Calculated properties

Within PBE+D3(BJ), a neutral Se-site vacancy (next to 3 Mo) in hexagonal WMoSe4 in P-6m2 (under -1.2% of biaxial strain in the (0001) plane, 24-atom cell) is found to have a mean outward shift of the defect site's first shell of neighbours of -0.048 Å and a largest shift of a host atom of 0.060 Å.
A neutral S-site vacancy in trigonal Zn3SSe2 in P3m1 (24-atom cell) was studied in PBE, where its mean outward shift of the defect site's first shell of neighbours equals -0.158 Å and its largest shift of a host atom equals 0.711 Å.